| Formula | Symmetry | Case | experiment | Method | Remark | Result |
|---|---|---|---|---|---|---|
| tetragonal Mg4Pd3In | No. 123 | neutral Mg on the In site (Mg_In), pure-element reservoirs, 32-atom supercell | - | SCAN | doubtful: it includes the strain energy of another functional's geometry | formation enthalpy 0.19 eV |
| β-gallium selenide | - | substitutional Ir on the Ga site (Ir_Ga), 1 out of 16 | - | r2SCAN+D3(BJ) | - | lattice constant a 3.769 angstrom; c 15.92 angstrom; average nearest-neighbor distance at the 4-coordinate dopant site 2.380 angstrom; change in cell volume per atom -0.530 % |
| monoclinic PbCd5S2Se4 | No. 8 | neutral Cd vacancy defect (Vac_Cd) (site 5 of 5), pure-element reservoirs, 36-atom supercell | - | GAM | doubtful: it includes the strain energy of another functional's geometry | formation enthalpy 2.24 eV |
| rhombohedral La2O3 (lanthanum oxide) | No. 167 | (0001) slab, 10.3 Å slab | bulk La2O3 (P-3m1): band gap 5.4 eV | optB86b-vdW | - | theoretical VBM–CBM gap 1.49 eV |
| ThCr2Si2-type SrCo2Si2 | I4/mmm | - | - | HSE06 | - | mean density of states in a window of roughly ±0.4 eV centred on EF 0.230 states/eV per atom |
| monoclinic FeRhS4 | No. 14 | (010) slab, 5.5 Å slab | - | PBEsol | - | mean density of states in a window of roughly ±0.2 eV centred on EF 0.602 states/eV per atom |
| monoclinic ZrNbSe4 | No. 10 | 2D sheet, 2-layer stack | - | r2SCAN+D3(BJ) | - | theoretical VBM–CBM gap 0.00 eV |
| Pd3Ag13 | Amm2 | Zn substituting for Pd (next to 11 Ag and 1 Pd), 1 in 6 | - | r²SCAN | - | mean density of states in a window of roughly ±0.4 eV centred on EF 0.267 states/eV per atom |